First-principles data

Zr2PdGa (P4/mmm) | OFR2 (remark: doubtful) | Fermi velocity averaged over the Fermi surface: 3.817 10⁵ m/s
La-Y-Ag-Cu compound LaYAgCu (P4mm, no. 99) | DFT-r2SCAN (remark: doubtful) | Fermi velocity averaged over the Fermi surface: 4.214 10⁵ m/s
TaNbC (tantalum niobium carbide) (P3m1, no. 156) | optB86b-vdW (remark: doubtful) | Fermi velocity averaged over the Fermi surface: 3.250 10⁵ m/s
InAlSb2 (indium aluminum antimonide) (Cm, no. 8) | r²SCAN+D3(BJ) (remark: doubtful) | Fermi velocity averaged over the Fermi surface: 9.195 10⁵ m/s
1T-SSeTi | LDA (VWN) | Fermi velocity averaged over the Fermi surface: 3.256 10⁵ m/s
Mo-Al compound MoAl (Fd-3m, no. 227) | DFT-r2SCAN (remark: doubtful) | Fermi velocity averaged over the Fermi surface: 4.580 10⁵ m/s
L12 uranium trialuminide | DFT (LDA) (remark: not the ground state; doubtful) | Fermi velocity averaged over the Fermi surface: 1.961 10⁵ m/s
Sr-La-Ag compound SrLa2Ag (P4mm, no. 99) | r²SCAN+D3(BJ)-ATM+SOC (remark: doubtful) | Fermi velocity averaged over the Fermi surface: 2.479 10⁵ m/s
TaRh (P4/nmm) | PBEsol+SOC (remark: doubtful) | Fermi velocity averaged over the Fermi surface: 3.752 10⁵ m/s
Sc-Ru-In compound Sc2RuIn (P4/mmm, no. 123) | AM05 (remark: doubtful) | Fermi velocity averaged over the Fermi surface: 5.533 10⁵ m/s
ScRu2Bi (Fm-3m) | DFT-PBEsol (remark: doubtful) | Fermi velocity averaged over the Fermi surface: 2.576 10⁵ m/s
In-Sn compound InSn2 (I4/mmm, no. 139) | WC (remark: doubtful) | Fermi velocity averaged over the Fermi surface: 10.75 10⁵ m/s